{"compound": "Al2 Mn1 S2 Se2(010) surface", "space_group": "C2", "system": "a half layer of Al termination above 2 S, from the bulk band edges", "method": "HSE06 hybrid DFT", "E_vac − E_VBM [eV]": 7.95}
{"compound": "LaI3", "space_group": "Cmcm", "system": "(001) surface, ending in I over LaI, from the bulk band edges", "method": "HSE06 hybrid DFT", "E_vac − E_VBM [eV]": 6.73}
{"compound": "Sb2 Se2 Te1(0001) surface", "space_group": "R-3m", "system": "Se termination above Sb, from the bulk band edges", "method": "HSE06 hybrid DFT", "E_vac − E_VBM [eV]": 5.40}
{"compound": "C3 In2 N6(10-11) surface", "space_group": "R-3c", "system": "CN2 termination above InN, from the bulk band edges", "method": "r2SCAN meta-GGA", "E_vac − E_VBM [eV]": 7.17}
{"compound": "Be2Si2As3P", "space_group": "C2", "system": "(100) surface, ending in half a plane of As over BeSi, from the bulk band edges", "method": "HSE06 hybrid DFT", "E_vac − E_VBM [eV]": 5.91}
{"compound": "Li4Ga3Si3O12Br", "space_group": "P-43n", "system": "(211) surface, ending in O (out of LiO) over half a plane of Li and O, from the bulk band edges", "method": "HSE06 hybrid DFT", "E_vac − E_VBM [eV]": 8.53}
{"compound": "La5Gd3O12", "space_group": "P1", "system": "(001) surface, ending in LaO2 over La2O, from the bulk band edges", "method": "HSE06 hybrid DFT", "E_vac − E_VBM [eV]": 5.11}
{"compound": "BaB2O4", "space_group": "R3c", "system": "(11-20) surface, ending in O over O and 2 Ba, from the bulk band edges", "method": "HSE06 hybrid DFT", "E_vac − E_VBM [eV]": 6.58}
{"compound": "Cl1 Cs1 Mn2 O7 V2(001) surface", "space_group": "Pma2", "system": "Cs termination above 2 O, from the bulk band edges", "method": "r2SCAN+U", "E_vac − E_VBM [eV]": 3.45}
{"compound": "AgPdRhO4", "space_group": "Imma", "system": "(011) surface, ending in half a plane of Pd over Ag, from the bulk band edges", "method": "HSE06 hybrid DFT", "E_vac − E_VBM [eV]": 5.15}
{"compound": "Ba2Ca(HPO4)2(H2PO4)2", "space_group": "P21/c", "system": "(011) surface, ending in BaHO2 over HO, from the bulk band edges", "method": "HSE06 hybrid DFT", "E_vac − E_VBM [eV]": 7.93}
{"compound": "La5 O13 Si3(0001) surface", "space_group": "P63/m", "system": "La termination above 3 O, from the bulk band edges", "method": "r2SCAN meta-GGA", "E_vac − E_VBM [eV]": 2.16}